With r2SCAN+rVV10, we obtain for a sheet of B2CSe [R3m] (2 ML) a theoretical band-gap energy of 0.60 eV.
With LDA, we obtain for the (10-10) surface plane of ordered Mg0.5Zn0.5O [R-3m] (4.4 Å thick) a theoretical band-gap energy of 0.83 eV. In the lab, Mg0.5Zn0.5O (alloy) shows a band gap of 4.5 eV (film, metastable solid solution).
With LDA, we obtain for ordered In0.25Ga0.25Al0.5Sb [I-42m] a theoretical band-gap energy of 0.60 eV.
Calculations on a sheet of ScGe2SbS5 [P3m1] (2 ML) with LDA yield a theoretical band-gap energy of 0.00 eV.
Calculations on the (100) surface of GeSi3 [Pmn21] (3.9 Å film, hydrogen-capped) with LDA yield a theoretical band-gap energy of 2.12 eV.
Calculations on ordered SnSi0.5Ge1.5N4 [Pm] with revPBE yield a theoretical band-gap energy of 1.50 eV.
Calculations on a sheet of MoSeTe [P63mc] (2 ML) with PBE0@PBE yield a theoretical band-gap energy of 1.84 eV.
With rev-vdW-DF2, we obtain for the (11-20) surface of Re3N [P-6m2] (8.4 Å film) a theoretical band-gap energy of 0.00 eV.